Formula	Symmetry	Functional	Remark	net magnetic moment μ [μB/atom]
BaMg2Sb2	P-3m1	r²SCANh	-	0.00
Rb₂MnPdCl₆	P4/mmm	r²SCAN+U	-	0.00
silver chromium disulfide (AgCrS₂)	R3m	DFT-r2SCAN	-	0.00
SnRu₂O₂Cl₄	C2/m	DFT-r2SCAN	-	0.22
TaRu₂B	Fm3̄m	DFT-r2SCAN	-	0.00
LuAl3Se6	P-31c	r²SCAN+rVV10	-	0.00
strontium zirconate (SrZrO₃)	Cmcm	DFT-r2SCAN	-	0.00
SmScP₂	R3̄m	DFT-r2SCAN	4f moments left out	0.00
ThMnAsN	P4/nmm	DFT-r2SCAN	-	0.00
V₅F₁₂	P2	r²SCAN+U	the magnetic order is undecided	0.00
NaLiTeO₄	P2/m	r²SCAN+rVV10	-	0.00
Bi2Te2Se	R-3m	HSE06+D3	-	0.00
BaAl2O(BO3)2	R32	DFT-r2SCAN	-	0.00
norsethite barium magnesium carbonate	R3̄c	DFT-PBE	-	0.00
CsMn₂GaO₆	Cmcm	r²SCAN+U	the magnetic order is undecided	0.60
BaZnTl	P6₃/mmc	DFT-r2SCAN	-	0.00